Simulation summary

r²SCAN on HSE06 geometries gives the As$_\text{Ga}$–V$_\text{Ga}$ pair in cubic GaAs (charge -2, spin 1/2, about Cs symmetry, nucleus: As with 3 Ga at 2.47 to 2.51 Å and 1 As at 2.54 Å, 4.19 Å from the atom with the most spin, mean of 2 alike) a C$_{Q}$(⁷⁵As) of 113 MHz and a Voronoi spin population of the atom of 0.148 electrons. PBEsol on HSE06 geometries predicts that the As$_\text{Si}$–Sn$_\text{Si}$ pair in quartz (SiO$_{2}$) (P3$_{2}$21, no. 154) (charge 0, spin 1/2, about C1 symmetry, nucleus: As with 4 O at 1.74 to 1.83 Å, part of the defect and with the most spin) (remark: this charge is never the stable one) has a C$_{Q}$(⁷⁵As) of -75.1 MHz and a Voronoi spin population of the atom of 0.396 electrons. DD-PBE0 on HSE06 geometries gives the As$_\text{C}$–Mg$_\text{C}$ pair in diamond (C) (charge 0, spin 1/2, about C3v symmetry, nucleus: As with 3 C at 1.83 to 1.84 Å and 1 Mg at 2.19 Å, part of the defect and with the most spin) a C$_{Q}$(⁷⁵As) of -92.6 MHz and a Voronoi spin population of the atom of 0.244 electrons. DD-PBE0 on HSE06 geometries gives the As$_\text{N}$–Fe$_\text{Ga}$ pair in wurtzite GaN (P6$_{3}$mc, no. 186) (charge 0, spin 5/2, about C3v symmetry, nucleus: As with 3 Ga at 2.27 Å and 1 Fe at 2.30 Å, part of the defect, 2.3 Å from the atom with the most spin) a C$_{Q}$(⁷⁵As) of 13.6 MHz and a Voronoi spin population of the atom of 0.185 electrons.